First-principles data

rev-vdW-DF2 run on B-site Zr substitutional in a freestanding hexagonal BN sheet (remark: depends on the cell's size; not checked against measurements) finished: neutral formation energy E_f⁰ (hcp Zr, α-B references) = 4.15 eV
HSE run on intralayer H interstitial in free-standing monolayer 1T-HfSe2 (remark: depends on the cell's size; the same atoms are lower as another defect; not checked against measurements) finished: uncharged-defect formation energy (μ from H2 gas) = 1.70 eV
rev-vdW-DF2 run on Mo-site Nb next to a S-site C in an unsupported 2H-MoS2 monolayer (remark: a lower bound, as the guest's own compounds aren't counted; not checked against measurements) finished: formation energy when neutral (Mo-rich, with Nb from bcc Nb and C from graphite) = 2.16 eV, formation energy when neutral (S-rich, with Nb from bcc Nb and C from graphite) = 0.83 eV
r2SCAN+rVV10 run on Pb substitutional at the Se site of freestanding single-layer 2H-MoSe2 (remark: a lower bound, as the guest's own compounds aren't counted; not checked against measurements) finished: energy of formation when neutral, molybdenum-rich, taking lead from its fcc crystal = 1.52 eV, energy of formation when neutral, selenium-rich, taking lead from its fcc crystal = 2.55 eV
rev-vdW-DF2 run on Bi on Mo's site in free-standing monolayer 2H-MoTe2 (remark: a lower bound, as the guest's own compounds aren't counted; not checked against measurements) finished: E_f(q = 0), Mo-rich, μ_Bi = μ(solid Bi) = 3.60 eV, E_f(q = 0), Te-rich, μ_Bi = μ(solid Bi) = 3.07 eV